Simulation summary

Sr6CaMn4O13 (P21)
functional: r2SCAN+U
shortest Mn–O bond length: 1.85 Å
shortest Ca–O bond length: 2.33 Å
shortest Sr–O bond length: 2.40 Å